First-principles data

With r2SCAN+SOC, we obtain for vanadium digermanide [P6_222, hexagonal] a magnetocrystalline anisotropy constant of -0.017 MJ/m³ and a magnetic anisotropy energy (MAE) of -0.0045 meV per magnetic atom.